Calculated properties

Task: estimate the r2SCAN+U result for CsV2O5 in Ama2.
Answer: mass density 3.68 g/cm³
In the lab, CsV2O5 (monoclinic, P21/c) shows a density of 3.87 g/cm³.